Calculated properties

o-HfO2 (space group Pca21, No. 29); LAK (remark: doubtful: it includes the strain energy of another functional's geometry); E_f -3.92 eV atom⁻¹; vs measured: HfO2 (phase not stated): formation enthalpy = -1136 kJ/mol
trigonal In2Ga2SSe3 (space group P3m1, No. 156); SCAN (remark: doubtful: it includes the strain energy of another functional's geometry); E_f -0.60 eV atom⁻¹
rhombohedral lanthanum zirconium oxide (La4Zr3O12) (space group R-3, No. 148); GGA-PBE; E_f -3.42 eV atom⁻¹
PtPd2GaAl2 (space group Cmmm); GGA-PBE; E_f -0.76 eV atom⁻¹
monoclinic barium beryllium sulfide (BaBeS4) (space group P21/c, No. 14); r2SCAN meta-GGA (remark: doubtful: it includes the strain energy of another functional's geometry); E_f -0.89 eV atom⁻¹
Pb5C4Ge (space group P3m1); GGA-PBEsol; E_f 1.31 eV atom⁻¹
monoclinic In4NPAs2 (space group Cm, No. 8); r2SCAN meta-GGA; E_f -0.20 eV atom⁻¹
monoclinic niobium tungsten silicide (NbWSi4) (space group C2/m, No. 12); PET-OMat-S (machine-learned potential); E_f -0.39 eV atom⁻¹
BaTiSe3 (space group Amm2); MACE-MPA-0 (machine-learned potential); E_f -1.43 eV atom⁻¹
tetragonal silver gallium sulfide (AgGa2S4) (space group I4/mmm, No. 139); PET-OMat-S (machine-learned potential); E_f 0.11 eV atom⁻¹
trigonal lanthanum yttrium lutetium oxide (LaY2LuO6) (space group P3m1, No. 156); MACE-MPA-0 (machine-learned potential); E_f -3.63 eV atom⁻¹
hexagonal SbVTe4 (space group P-6m2, No. 187); PBE+D3(BJ); E_f -0.07 eV atom⁻¹